low-density a-InGaZnO4 (ρ = 5.53 g/cm³), O atom (bonded to 3 Ga; 3.14 Å from the defect) at an O vacancy (charge +2; the missing O was bonded to 3 Ga and 1 Zn; nearest metals Ga at 2.1 Å, Zn at 2.3 Å, Ga at 2.4 Å, Ga at 2.4 Å and Ga at 3.1 Å)
functional: r2SCAN meta-GGA
remark: not checked against measurements; a learned potential made the glass; without the cell's charged background, about 0.2 eV higher per unit of positive charge; with the core hole its sign may differ
initial-state O 1s core-level shift (CLS) from the mean O binding energy in the defect-free film: 0.57 eV
initial-state O 1s core-level binding energy shift relative to the same atom in the defect-free structure: 0.38 eV